DFT results

Formula, Space group, System, Functional, Result
Cu3GeS4, Pmn2_1, -, MACE-MPA-0 (machine-learned potential), Voigt–Reuss–Hill shear modulus 27.13 GPa; Young's modulus E in the Hill approximation 71.78 GPa; ν_H 0.323; longitudinal wave speed c_L in a polycrystal 4.860 km/s; transverse wave speed c_T in a polycrystalline solid 2.485 km/s; elastic Debye temperature θ_D 313.4 K
Zr3AgC2, P6_3/mmc, -, PBEsol, heat of formation -0.68 eV/atom
Sn2TiZrSe2, P4mm, at 4 gigapascals, WC, calculated VBM–CBM gap 0.00 eV
TiBaAs2O8, P-3, -, DD-RSH-CAM, calculated min. direct gap 6.462 eV; optical transition energy (median) 12.14 eV
Al4OsLa, Pmma, "biaxial ε_∥ = -1.2%, (010) plane", MACE-MPA-0 (machine-learned potential), strain energy per atom 2.783 meV atom⁻¹; mean biaxial stress (tension positive) -1.956 GPa
HfTi7O16, P1, -1% uniaxial strain along [001], PET-MAD-S 1.6 (machine-learned potential), strain energy per atom 0.596 meV atom⁻¹; tension-positive uniaxial stress -1.651 GPa
Bi2Sc6SbSe3, C2/m, -, r2SCAN, V/N 23.3 Å³ per atom
C12H11Cl3CoN6, P-1, at 1 gigapascals, LDA, largest atomic spin magnetic moment 2.465 μB
TlKC2O6, R-3, -, PBEsol+D3(BJ), m_e* 1.07 m0
In3AuAg4, P2/m, keeping the Ag4CuIn3 lattice, WC, N(E) within ~0.2 eV of E_F 0.244 states/eV per atom
InY3N2, P6_3/mmc, at 8 gigapascals, TM, V/N 17.6 Å³ per atom
CdSbO2F, P2_1/m, -2% uniaxial strain parallel to [010], HSEsol, calculated min. direct gap 3.048 eV